DFT results

compound & symmetry & case & functional & remark & result & experimental value \\
\hline
rock-salt AlAs & - & - & GGA-PBE & - & formation energy -0.21 eV per atom & AlAs (F-43m): formation enthalpy -27.8 kcal/mol (298 K) \\
Ga3InO6 & R-3 & ordered R-3 structure with 12% unlike-atom pairs & MACE-MPA-0 (machine-learned potential) & - & formation energy -1.90 eV per atom & - \\
MoSeTe & P-3m1 & - & rev-vdW-DF2 & - & atomic volume 23.0 Å^3/atom & - \\
As2BiCd3N & P-6m2 & - & PET-OMat-S (machine-learned potential) & without LO-TO splitting & highest phonon wavenumber at q = 0 (without LO–TO splitting) 337 cm-1 & - \\
AlBi2O6Ti & P4/mmm & with the lattice vectors of Gd2TiAlO6 & GGA-PBEsol & - & average nearest-neighbor distance ⟨dNN⟩ 2.034 Å; Bi-site bond length averaged over the 12 nearest neighbours 2.678 Å & - \\
SbNbC2 & - & sheet, +1.2% uniaxial strain in its plane, at right angles to a shortest lattice vector & GLLB-SC & - & me* 0.27 mₑ & - \\
AlLa2O6Sc & P4/mmm & pressure: 1.5 GPa & AM05 & - & computed smallest valence-to-conduction band gap at the same k-point 2.864 eV & - \\
Ni3PtSi8 & R-3m & - & GGA-PBEsol & - & average DOS within approximately ±0.4 eV of the Fermi level 0.300 states/eV per atom & - \\
Cu3NaO2 & R-3m & pressure: 5 GPa & GGA-PBEsol & without LO-TO splitting & highest phonon wavenumber at q = 0 (without LO–TO splitting) 707 cm-1 & - \\
CoRh & P63/mmc & - & GGA-PBEsol & - & average DOS within approximately ±0.4 eV of the Fermi level 1.350 states/eV per atom; spin polarization ratio near the Fermi energy -19.89 %; maximum local spin moment 1.803 μB & - \\
Ga3InTe4 & P3m1 & +1.5% [1-100] uniaxial strain & PBE+D3(BJ) & - & avg. transverse strain εT -0.376 % & - \\
ClILi2 & R-3m & under biaxial strain of -2.4% in the (10-10) plane & GW (G0W0@PBE) & - & computed smallest valence-to-conduction band gap at the same k-point 5.138 eV & - \\